Ba2SrTlO [P4/mmm] | HSEsol | bulk modulus 37 GPa
alpha-rhombohedral B, +1.6% [11-20] uniaxial strain | HSE06 | mean transverse strain -0.237 %
SnGe5 [P21/m], +1% biaxial strain in the (001) plane | v2-sregTM | density of states within about 0.4 eV of the Fermi level 0.059 states/eV per atom
tetragonal KLaSn2O6 [P4/mmm], -1.2% [100] uniaxial strain | PBEsol | energy relative to the unstrained cell 1.699 meV/atom | uniaxial stress, positive in tension -3.226 GPa
MoIr3 [Cmcm], on the lattice of MnIr3 | HSE06 | calculated band gap 0.00 eV
CoPd3Pt3 [R3m] | SevenNet-0 (machine-learned potential) | volume 15.0 Å³ per atom
orthorhombic TaNb5N6 [Amm2] | r2SCAN | density of states within about 0.4 eV of the Fermi level 0.119 states/eV per atom
tetragonal Sr3In2O5Te [P4/mmm] | SevenNet-l3i5 (machine-learned potential) (remark: without LO-TO splitting) | top optical phonon 677 cm⁻¹
rhombohedral Y5P4Sb [R-3m], (10-10) plane strained biaxially by -4.5%, remaining dimensions unchanged | r2SCAN | calculated band gap 0.00 eV
SnSi6C7 [Imm2] | HSE06 | calculated smallest direct gap 1.756 eV
monoclinic PbTiGe2O7 [C2] | r2SCAN | hole mass (harmonic mean over directions) 1.628 m_e
monoclinic In2HgTe2 [P21/m] | PET-OMAD-S (machine-learned potential) (remark: without LO-TO splitting) | top optical phonon 122 cm⁻¹
tetragonal Sn2GePb [I-42d], +0.75% [001] uniaxial strain | SevenNet-0 (machine-learned potential) | energy relative to the unstrained cell 0.114 meV/atom | uniaxial stress, positive in tension 0.136 GPa
rhombohedral BeZn6Te7 [R3] | PET-OMAD-S (machine-learned potential) | energy of formation -0.39 eV per atom
Co2B [I4/mcm] | MS-B86bl | energy of formation -0.25 eV per atom
monoclinic C10H8N2S2 [P21/c], pressure: 1 GPa | r2SCAN+D3(BJ)-ATM | hole mass (harmonic mean over directions) 1.160 m_e